First-principles data

At the hybrid DFT (HSE06) level, Ag2CoF9K3 [P-1] shows a calculated direct gap E_g^dir of 0.65 eV.
According to hybrid DFT (HSE06), Cl8Cu2TcTl [P-1] has a calculated direct gap E_g^dir of 0.98 eV.
According to hybrid DFT (HSE06), Br4Cl2OsRb2 [C2/m] has a calculated direct gap E_g^dir of 1.58 eV.
At the hybrid DFT (HSE06) level, β-MnS shows a calculated direct gap E_g^dir of 3.38 eV.
According to hybrid DFT (HSE06), KSnCl3 [R3c] has a calculated direct gap E_g^dir of 4.20 eV, a calculated E_g (with SOC) of 3.97 eV and a calculated minimum vertical band gap in the presence of SOC of 3.97 eV.
According to hybrid DFT (HSE06), CaCr2Se4 [P2/m] has a calculated direct gap E_g^dir of 1.67 eV.
At the hybrid DFT (HSE06) level, C11H18O3S2 [P21] shows a calculated direct gap E_g^dir of 5.12 eV and a calculated E_g (with SOC) of 5.12 eV.
According to hybrid DFT (HSE06), K5USe5 [C2/m] has a calculated direct gap E_g^dir of 2.02 eV.
At the hybrid DFT (HSE06) level, Ag2Cr3NbS8 [C2] shows a calculated direct gap E_g^dir of 0.51 eV.
According to hybrid DFT (HSE06), LiSe4Tl2U [P2/m] has a calculated direct gap E_g^dir of 1.51 eV.
According to hybrid DFT (HSE06), BaCe2CoS5 [I4/mcm] has a calculated direct gap E_g^dir of 2.32 eV.
According to hybrid DFT (HSE06), CrO6PtSn [P42nm] has a calculated direct gap E_g^dir of 1.64 eV and a calculated E_g (with SOC) of 1.57 eV.